{"compound": "Ba-Cu-Ga compound BaCuGa2", "space_group": "R-3m, #166", "method": "r²SCAN", "ab-plane electron-phonon resistivity at 300 K [μΩ cm]": 24.93, "phonon-limited electrical resistivity ρc at 300 K [μΩ cm]": 72.17, "e-ph coupling constant": 0.728, "average distance an electron travels between collisions at 300 K [nm]": 5.560}
{"compound": "Zr-Ir-Cu compound Zr4IrCu", "space_group": "Cmmm, #65", "method": "LDA", "DOS within ~0.2 eV of EF [states/eV per atom]": 0.546}
{"compound": "Y-Zn-Al compound Y2ZnAl3", "space_group": "P6_3/mmc, #194", "method": "HSE", "remark": "without LO-TO splitting", "ω_max(Γ) [cm⁻¹]": 361}
{"compound": "iridium germanide IrGe", "space_group": "P2_13, #198", "method": "HSE", "DOS within ~0.2 eV of EF [states/eV per atom]": 0.105, "Voigt–Reuss–Hill shear modulus [GPa]": 63.77, "aggregate Young's modulus Y (VRH) [GPa]": 175.7, "C11 [GPa]": 328.5, "C12 [GPa]": 194.1, "C44 [GPa]": 61.60}
{"compound": "Fe2Rh6Al3Ga", "space_group": "I4mm", "method": "HSE", "atomic volume [Å3/atom]": 13.3}
{"compound": "Ta-Ir-Co-Ni compound TaIrCoNi", "space_group": "I-4m2, #119", "system": "in the TaIrPtNi lattice", "method": "PBEsol+SOC", "theoretical bandgap [eV]": 0.00}
{"compound": "MgScZn4", "space_group": "Pmmm", "method": "PBEsol+SOC", "DOS within ~0.2 eV of EF [states/eV per atom]": 0.448}
{"compound": "potassium gold chloride KAuCl2", "space_group": "P6_3/mmc, #194", "method": "HSE", "a-axis lattice constant [Å]": 4.973, "c-axis length [Å]": 14.67, "crystal density [g/cm^3]": 3.246, "average nearest-neighbor distance ⟨dNN⟩ [Å]": 2.504}
{"compound": "LaCuO3", "space_group": "R-3c", "system": "-1% biaxial strain in the (10-10) plane", "method": "HSE", "remark": "doubtful", "theoretical bandgap [eV]": 0.49}
{"compound": "Zr-Ag-Ga compound ZrAgGa2", "space_group": "P4/mmm, #123", "system": "at 3 gigapascals", "method": "PET-OMAD-S (machine-learned potential)", "remark": "without LO-TO splitting", "ω_max(Γ) [cm⁻¹]": 227}
{"compound": "W2VSi2Ge", "space_group": "Cmmm, #65", "method": "GGA-PBEsol", "heat of formation [eV atom⁻¹]": 0.06}
{"compound": "palladium platinum telluride PdPtTe10", "space_group": "P-1, #2", "method": "BEEF-vdW", "DOS within ~0.4 eV of EF [states/eV per atom]": 0.459, "ΔE_mix vs. C2/m PtTe5 and C2/m PdTe5 [meV/atom]": -0.134}
{"compound": "Zn2Cd3SSe4", "space_group": "Imm2", "system": "+0.75% biaxial strain in the (001) plane", "method": "HSE", "theoretical bandgap [eV]": 1.82}
{"compound": "Al5N2Sb3", "space_group": "Imm2, #44", "method": "r²SCAN", "atomic volume [Å3/atom]": 19.7}
{"compound": "ordered LaAuZn2In0.5Ga0.5", "space_group": "C222, #21", "method": "HSE", "DOS within ~0.4 eV of EF [states/eV per atom]": 0.521}
{"compound": "V6Mo3MnCr2", "space_group": "Cmmm", "system": "+2.4% uniaxial strain along [010]", "method": "r²SCAN+rVV10", "atomic volume [Å3/atom]": 13.1}